Simulation summary

ordered Sn₀.₅Ge₀.₅Se in P2₁/m, No. 11, 2D sheet, number of layers: 1 by DFT-LDA (remark: doubtful) -> EA 3.62 eV
Sr₂HfSnO₆ in I4/m, No. 87, (100) slab, d_slab = 11.4 Å by revPBE -> ionization potential (IP) 5.61 eV